Simulation summary

* rhombohedral AgF₃ in R3̄c, rhombohedral, constrained to the CuF₃ lattice: r²SCAN mean nearest-neighbour distance 2.019 Å, ⟨d⟩ from the Ag site to its 6 NNs 2.019 Å
* tetragonal AlPt₅P in P4/mmm, tetragonal: PBEsol mean density of states in a window of roughly ±0.2 eV centred on EF 0.146 states/eV per atom
* Cu2ZnGeTe2Se2 in P1: PBEsol maximum zone-centre phonon frequency ω_max of the modelled cell 236.5 cm-1, mixing enthalpy with respect to I4̄ Cu₂ZnGeTe₄ and I4̄ Cu₂ZnGeSe₄ 10.09 meV/atom
* CaSc2Au3 in P4/mmm: PET-MAD-S 1.6 (machine-learned potential) bulk modulus K 78 GPa
* orthorhombic Ag₄Cd₂InGa in Cmmm, orthorhombic: HSE06 formation energy per atom -0.03 eV/atom
* cubic IrRhZnAl in F4̄3m, cubic, biaxial ε∥ = -2.4%, (110) plane: PBEsol (remark: without LO-TO splitting) highest phonon wavenumber at q = 0 (without LO–TO splitting) 361 cm-1
* rhombohedral Nb₂V₃Al in R3̄m, rhombohedral, biaxial ε∥ = -2.4%, (112̄0) plane: r²SCAN (remark: without LO-TO splitting) highest phonon wavenumber at q = 0 (without LO–TO splitting) 486 cm-1
* trigonal Ga₅Sc₃N₈ in P3m1, trigonal, constrained to the Ga₅Al₃N₈ lattice: r²SCAN minimum optical phonon frequency ω_min at the Γ point (imaginary modes negative) 26.39 cm-1, average high-frequency dielectric constant 5.651, isotropically averaged refractive index n(λ → ∞) 2.377, signed birefringence (nε − nω) -0.011
* monoclinic SrCF in C2/m, monoclinic: PBEsol bulk modulus K 56 GPa
* tetragonal Ga₂Te₅ in I4/m, tetragonal, biaxial ε∥ = +1.2%, (001) plane: r²SCAN minimum optical phonon frequency ω_min at the Γ point (imaginary modes negative) 69.47 cm-1, κl,avg (300 K) 2.595 W/m·K, lattice thermal conductivity perpendicular to the c axis at 300 K 2.020 W/m·K, phonon thermal conductivity along the c-axis at 300 K 3.746 W/m·K, mean κ_lat of the monoisotopic crystal at T = 300 K 2.636 W/m·K
* HfZrB2 in P4/mmm: PBEsol volumetric mass density 8.605 g/cc, mean nearest-neighbour distance 2.412 Å, length of lattice vector a 3.414 Å, cell parameter along the c axis 4.824 Å, ⟨d⟩ from the B site to its 6 NNs 2.413 Å
* orthorhombic MoBiAs in Cmc2₁, orthorhombic: LDA mean density of states in a window of roughly ±0.2 eV centred on EF 0.587 states/eV per atom
* tetragonal ScPdGa₅ in P4/mmm, tetragonal: HSE06 average volume per atom 17.3 Å3/atom
* trigonal Ge₄SnC₃ in P3m1, trigonal: LDA (remark: without LO-TO splitting) highest phonon wavenumber at q = 0 (without LO–TO splitting) 861 cm-1
* Sr2LaNbO6 in C2/m: HSE06+BSE (remark: doubtful) exciton binding energy (lowest direct state) 0.827 eV, photon energy of the first optically allowed exciton resonance 4.324 eV, refractive index at 589 nm including excitonic effects 2.190
* rhombohedral Pb₃MgS₂Se₂ in R3m, rhombohedral: PBEsol (remark: without LO-TO splitting) highest phonon wavenumber at q = 0 (without LO–TO splitting) 259 cm-1